First-principles data

formula; symmetry; case; theory; remark; result
A-type La₂O₃; -; C_O, net spin 1 μB at charge +1 and 2 μB at charge 0, in a metastable form at charge 0; DFT-r2SCAN; "one charge is never the lowest (negative U); such energies were too low in their lab check"; vertical photoionisation energy for electron release from charge state 0 1.62 eV
bixbyite In₂O₃; -; Vac_In–Fᵢ, on the In site with 6 O neighbours at a mean 2.19 Å, net spin 2 μB at charge 0 and 1 μB at charge -1; DFT-r2SCAN; "the same atoms are lower as another defect; one charge is never the lowest (negative U); such energies were too low in their lab check"; vertical photoionisation energy for electron release from charge state -1 1.24 eV
Si2N2O; Cmc21; Ge on Si's site, net spin 0 μB at charge 0 and 1 μB at charge -1; DFT-HSE06; "one charge is never the lowest (negative U); such energies were too low in their lab check"; "vertical photoionisation energy for electron release from charge state -1 2.87 eV; classical (Franck-Condon) emission energy for radiative hole capture at charge -1 3.72 eV"
monoclinic Ga₂O₃; -; Zr_Ga–Vac_O, on the Ga site with 6 O neighbours at a mean 2.00 Å and the O site with 3 Ga neighbours at a mean 1.87 Å, net spin 0 μB at charge +1 and 1 μB at charge 0; DFT-HSE06; "the pair isn't bound at some charges; such energies were too low in their lab check"; vertical photoionisation energy for electron release from charge state 0 1.32 eV
low quartz (SiO₂); -; C_Si–Hᵢ, net spin 1 μB at charge 0 and 0 μB at charge -1, in a metastable form at charge -1; DFT-r2SCAN; "it has rearranged away from the named sites; one charge is never the lowest (negative U); such energies were too low in their lab check"; "vertical photoionisation energy for electron release from charge state -1 3.43 eV; classical (Franck-Condon) emission energy for radiative hole capture at charge -1 3.18 eV"
monoclinic HfO₂; -; F_O–Lu_Hf, on the O site with 3 Hf neighbours at a mean 2.08 Å, net spin 1 μB at charge +1 and 0 μB at charge 0; DFT-HSE06; "the host also self-traps holes; such energies were too low in their lab check"; optical ionization energy (vertical) for hole detrapping from charge +1 1.55 eV
β-Si₃N₄; -; B_Si–O_N, on the N site with 3 Si neighbours at a mean 1.73 Å, net spin 0 μB at charge 0 and 1 μB at charge -1; DFT-r2SCAN; "one charge is never the lowest (negative U); such energies were too low in their lab check"; "vertical photoionisation energy for electron release from charge state -1 1.55 eV; classical (Franck-Condon) emission energy for radiative hole capture at charge -1 3.44 eV"
monoclinic ZrO₂; -; Cu_Zr, net spin 2 μB at charge +1 and 1 μB at charge 0; DFT-HSE06; "the same atoms are lower as another defect; the host also self-traps holes; such energies were too low in their lab check"; optical ionization energy (vertical) for hole detrapping from charge +1 1.54 eV
Si; -; Bi_Si–C_Si, net spin 1 μB at charge 0 and 0 μB at charge -1; DFT-HSE06; such energies were too low in their lab check; "vertical photoionisation energy for electron release from charge state -1 0.28 eV; classical (Franck-Condon) emission energy for radiative hole capture at charge -1 0.86 eV"
HfSiO₄; I4₁/amd, tetragonal; Sb_Hf, net spin 0 μB at charge -3 and 1 μB at charge -4; DFT-r2SCAN; "one charge is never the lowest (negative U); such energies were too low in their lab check"; "vertical photoionisation energy for electron release from charge state -4 1.57 eV; classical (Franck-Condon) emission energy for radiative hole capture at charge -4 4.43 eV"
wurtzite GaN; P63mc; Sn on Ga's site next to interstitial H, net spin 0 μB at charge +2 and 1 μB at charge +1, in a metastable form at charge +2; DD-r²SCAN; "one charge is never the lowest (negative U); the pair isn't bound at some charges; such values missed their lab check"; "vertical photoionisation energy for electron release from charge state +1 2.61 eV; classical (Franck-Condon) emission energy for radiative hole capture at charge +1 1.08 eV"
ZrSiO4; I41/amd; P on Si's site, net spin 1 μB at charge -2 and 0 μB at charge -3, in a metastable form at charge -2; HISS; "it has rearranged away from the named sites; one charge is never the lowest (negative U); such values missed their lab check"; "vertical photoionisation energy for electron release from charge state -3 3.28 eV; classical (Franck-Condon) emission energy for radiative hole capture at charge -3 4.14 eV"
alpha-Al₂O₃; R3̄c, rhombohedral; W_Al, net spin 1 μB at charge -2 and 0 μB at charge -3; DFT-r2SCAN; "one charge is never the lowest (negative U); a lower state was found; such energies were too low in their lab check"; "vertical photoionisation energy for electron release from charge state -3 2.10 eV; classical (Franck-Condon) emission energy for radiative hole capture at charge -3 5.05 eV"